| Crystal | Theory | Valence-band offset (film minus the substrate) [eV] |
|---|---|---|
| GaSb(110) grown on cubic CdSe(110) | r2SCAN+rVV10 with dielectric-dependent hybrid r2SCAN band edges | 1.63 |